Simulation summary

Calculations on monoclinic VFe<sub>2</sub>NiO<sub>6</sub> [#5] with r2SCAN meta-GGA yield a mean atomic volume of 10 Å^3/atom.

With r2SCAN meta-GGA, we obtain for tetragonal Pt<sub>2</sub>RhCr [#123] (remark: the magnetic order is undecided) a magnetic moment per atom of 0.6 Bohr magnetons per atom.